DFT results

According to the study of a defect (r2SCAN, against HSE06's band edges), interstitial Zn in Al2CTe (I-42d) has a defect formation energy E_f (EF at midgap, most favorable chemical potentials) of 1.85 eV and a formation energy of the interstitial with the Fermi level at midgap, referenced to the pure element of 1.53 eV. According to r²SCAN, the (2-1-13) facet of NOZr6 (R-3) has a specific surface energy of 1.83 J/m2. According to r2SCAN+rVV10, Al2NSc4 (I4/mmm) has a formation enthalpy of -0.80 eV per atom. According to r²SCAN, Ba3Sn2 (P4_32_12) has a shear modulus of 16 GPa and a Young's modulus of elasticity of 41 GPa. According to r²SCAN, Sr4FeRh2O9 (P321) has an atomic volume of 13.4 Å3/atom. At the r2SCAN+rVV10 level, Cd4S3Te (R3m) shows a bulk modulus B0 of 56 GPa. At the r2SCAN+rVV10 level, Ba2GaGe (Amm2) (remark: the magnetic order is undecided) shows a maximum on-site magnetic moment of 0.10 μB, a magnetisation μ0M of 0.05 T and an absolute value of the spin polarization at EF of 14 %. At the B3LYP level, MnO32Sn15 (Fmmm) shows an atomic volume of 12.2 Å3/atom. At the the study of a defect (r2SCAN, against HSE06's band edges) level, F in an interstitial position (F_i) in Bi3LuO6 (R-3) shows a defect formation energy E_f (EF at midgap, most favorable chemical potentials) of 0.06 eV and a formation energy of the interstitial with the Fermi level at midgap, referenced to the pure element of -3.29 eV. According to RPBE, Al2CuRh3 (P4/mmm) has a RPBE adsorption energy of H of -0.44 eV. At the r²SCAN level, LiEuCu2As2 (P-3m1) shows a contribution of {0001} to the surface area of the equilibrium crystal shape (ECS) of 16 %. According to r²SCAN, SrCo7Pd24 (Pm-3m) (remark: the magnetic order is undecided) has a maximum on-site magnetic moment of 2.36 μB, a magnetisation μ0M of 0.41 T, an absolute value of the spin polarization at EF of 48 % and an E(lowest non-FM order) − E(FM) of -4 meV per magnetic atom. At the HSE level, GdScO3 (Pnma) shows a computed min. direct gap of 6.20 eV. At the r2SCAN+rVV10 level, AlCuMg2Te4 (I-42m) shows a ρ of 4.48 g/cm3, an energy relative to competing phases of 26 meV/atom and an E_coh of 3.38 eV per atom. At the a search for surface states (r2SCAN) level, 3C-SiC (F-43m) shows a computed intrusion of empty surface bands into the bulk gap of 0.57 eV, a computed intrusion of filled surface bands into the bulk gap of 0.54 eV and a computed total in-gap energy width of surface states of 1.10 eV. According to r²SCAN, layered LiMoO2 (R-3m) has a ρ of 6.30 g/cm3, an energy relative to competing phases of 103 meV/atom, an E_coh of 5.23 eV per atom and a D(EF) of 0.23 per eV per atom.